Calculated properties

Q: What does r2SCAN meta-GGA give for CdAlS₂Cl [P2/m] (pressurized to 3 GPa)?
A: The unit-cell parameter a is 4.186 Å, the lattice parameter b is 3.416 Å, the c-axis lattice parameter is 7.693 Å, the ρ_calc is 3.676 g/cm³, the average nearest-neighbor distance is 2.418 Å and the min. S–1NN distance is 2.295 Å.

Task: estimate the DFT (PBEsol) result for NaAuH₂O₂ [Pm] (pressurized to 12 GPa) (remark: doubtful: the cell's symmetry or starting geometry may have kept it from a lower structure).
Answer: unit-cell parameter a 3.037 Å, lattice parameter b 3.533 Å, c-axis lattice parameter 5.290 Å, ρ_calc 7.680 g/cm³, average nearest-neighbor distance 1.385 Å and min. O–1NN distance 0.985 Å